TASK on r2SCAN+rVV10 geometries gives a shorted capacitor of polar (Pca21) Hf0.5Zr0.5O2 (001) between Ti-ended TiN(111) electrodes (8 cation planes thick, ordered alloy, rock-salt TiN strained to fit the film, abrupt single-domain model, polarization counted from cubic fluorite, with Nb in place of all the outermost cations and 1/2 O added for each outermost cation at its top interface, polarized toward the top interface) (remark: not checked against measurements) an electric field across the film thickness (negative when opposing the polarisation) of 2.3 MV/cm.
HSE06 on r2SCAN geometries predicts that an O atom (bonded to 2 In and 2 Zn; 2.39 Å from the defect) at an O vacancy with one H 4.2 Å away (charge -1; as H on metal; the missing O was bonded to 1 In and 3 Zn; the metals nearest to the vacant site are Ga at 1.5 Å, In at 1.8 Å, Zn at 2.5 Å, Zn at 2.6 Å and Zn at 3.3 Å) in amorphous In-Ga-Zn oxide (In:Ga:Zn = 1:1:4) (remark: such values missed their lab check; a learned potential made the glass; metals trap two of the electrons, and in HSE06 such forms are almost never as stable as charge +1) has a ¹⁷O quadrupolar coupling constant C_Q of -3.90 MHz.
r²SCAN gives an O vacancy with added NH near the interface of amorphous Al2O3 on amorphous InGaZnO4 (0.2 Å into the amorphous InGaZnO4 from interface 1) (remark: one site in one model; a metastable level in HSE06; the glass itself may hold the carrier; the passivant doesn't stay bonded at the defect; the defect moves or rebonds away from this site; includes a wider rearrangement of the stack; an unsure charge correction; the same calculation in HSE06 missed its lab check) a +4/+3 trap level above the valence band edge of amorphous InGaZnO4 of 0.63 eV.
r²SCAN gives an O atom (bonded to 4 In; 2.47 Å from the defect) at interstitial H (charge -1; as a hydroxyl; nearest metals Zn at 2.4 Å, In at 2.5 Å, Zn at 2.8 Å, Zn at 2.8 Å and Zn at 2.9 Å) in a-InZnO (In:Zn = 2:1) (remark: not checked against measurements; a learned potential made the glass; it may ionize in a larger cell; metals trap two of the electrons, and in HSE06 such forms are almost never as stable as charge +1; includes a lasting rearrangement of the glass; without the cell's charged background, about 0.2 eV higher per unit of positive charge; with the core hole its sign may differ) an initial-state oxygen 1s core-electron binding energy minus its mean value in the film without defects of -0.34 eV and a ΔEB(O 1s, initial state) with respect to the same site in the defect-free cell of -0.28 eV.
GGA-PBEsol gives Ag in the symmetric tilt Σ3(112)/[1-10] GB of fcc Rh (one solute atom per 0.71 nm²) (remark: only its sign in r2SCAN was checked against measurements) a ΔW_sep per solute atom (Rice-Wang), as-cleaved solute site, negative for embrittlement of -0.32 eV.
transition-state theory on rev-vdW-DF2//r2SCAN+rVV10 predicts that the reaction O-H* + TiCl4 → O-TiCl3* + HCl (first ligand exchange) on 4H-SiC(0001):OH, one OH group per outermost Si (0.98 nm² cell) (remark: r2SCAN+rVV10 missed its lab check on barriers; a higher saddle may lie on the way; on the hexagonally stacked one of this polytype's two terraces) has a log10(kf/s⁻¹) at 300 °C starting from the adsorbed pre-reaction complex of 3.8 and a log10(kf/s⁻¹) at 400 °C starting from the adsorbed pre-reaction complex of 4.8.
CCSD(T)//ωB97X-D3(BJ) predicts that the gas-phase protolysis SiFI3 + HI → SiI4 + HF has a ΔH of reaction at 298 K of 54.9 kJ/mol.
LAK on r2SCAN geometries predicts that an O atom (bonded to 3 Ga; 2.37 Å from the defect) at an O vacancy holding one H (charge -1; as H on metal; the missing O was bonded to 3 Ga; nearest metals Ga at 1.5 Å, Ga at 1.7 Å, Ga at 2.0 Å, Ga at 3.1 Å and Ga at 3.3 Å) in amorphous Ga2O3 (remark: such values missed their lab check; a learned potential made the glass; metals trap two of the electrons) has a ¹⁷O quadrupolar coupling constant C_Q of 5.52 MHz.
ωB97M-V//ωB97X-D3(BJ) (ωB97X-V for some structures) gives the reaction NiCl2(g) + SiH2Cl2(g) → Ni(SiHCl2)Cl(g) + HCl(g) (remark: not checked against measurements; the saddle lies below the separated products) a singlet TS enthalpy relative to isolated reactants (T = 298 K) of 76.5 kJ/mol.
HSE06 on r2SCAN geometries gives a Ga atom (bonded to 4 O; 3.00 Å from the defect) at an O vacancy (charge +2; the missing O was bonded to 2 Ga and 1 Zn; nearest metals Ga at 3.0 Å, Zn at 3.0 Å, Ga at 3.0 Å, Ga at 3.0 Å and Ga at 3.7 Å) in amorphous Ga-Zn oxide (Ga:Zn = 1:1) (remark: such values missed their lab check; a learned potential made the glass; includes a lasting rearrangement of the glass) a ⁷¹Ga quadrupole coupling C_Q (eQV_zz/h) of -12.3 MHz.
ωB97M-V/SMD//B3LYP-D4 gives the transition state in the aqueous cleavage of the Ge-O bond of Ge(SiH3)3-OH (a cluster model of SiGe) by H3PO4 (3 further explicit waters, etchant at 1 mol/L, direct path with no adduct; at this point: Ge-O forms, Ge-O breaks and 2 H transfers) a Wiberg index of the scissile Ge–O bond to the leaving group of 0.61, a partial charge on the central Ge from IAO population analysis of 0.30 e, an intrinsic atomic orbital (IAO) charge of the departing oxygen of -0.84 e and a WBI of the forming Ge–O bond of 0.10.
HSE06 on r2SCAN geometries gives a Zn atom (bonded to 4 O at 1.97 to 2.01 Å) in amorphous In-Ga-Zn-O (In:Ga:Zn = 2:1:3) (defect-free, quenched sample 6) (remark: such values missed their lab check; a learned potential made the glass) a ⁶⁷Zn quadrupole coupling C_Q (eQV_zz/h) of 44.2 MHz.
r2SCAN ΔSCF on r2SCAN+rVV10 geometries predicts that a C atom (in C2H5; bonded to 3 H and C, and to Co of the surface) of the adsorbed product of the step ZnEt2 → ZnEt* + Et* on Co(0001) (clean surface) (coverage 1.19 per nm²) (remark: its lab check passed, but had no case like this; the product may have lower forms) has a C 1s BE (vs. EF, one-point calibration to experiment) of 284.61 eV.
HSE06 on r2SCAN geometries gives a Ga atom (bonded to 4 O at 1.80 to 1.93 Å) in a-InGaO (In:Ga = 1:5) (defect-free, quenched sample 4) (remark: such values missed their lab check; a learned potential made the glass) a ⁷¹Ga quadrupole coupling C_Q (eQV_zz/h) of 34.7 MHz.
r²SCAN gives V_In near the In0.5Ga0.5As/InP(001) interface, with the In0.5Ga0.5As pseudomorphic (8.1 Å into the In0.5Ga0.5As from interface 1, at a site bonded to 4 As) (remark: one site in one model; the defect moves or rebonds away from this site; not converged with the cell's size; the same calculation in HSE06 missed its lab check) an effective electron correlation energy, U_eff, of the defect in charge state +2 of -0.40 eV, an effective electron correlation energy, U_eff, of the defect in charge state +1 of 0.90 eV and an effective electron correlation energy, U_eff, of the defect in charge state 0 of -0.56 eV.
PBEsol on rescaled r2SCAN geometries gives an additional Ar atom in a-Ta36Si14N50 (in one cell, at the most stable site, with nearby atoms N 2.55, N 2.57, N 2.80, N 2.81, Si 2.82, N 2.85, Si 2.89, Ta 3.05, Ta 3.14, Ta 3.25, Ta 3.41, Ta 3.55, Ta 3.74, Ta 3.88 Å away, without zero-point energy) (remark: not checked against measurements; a learned potential made the glass) a dissolution energy at the most stable site per atom, from Ar gas of 2.87 eV.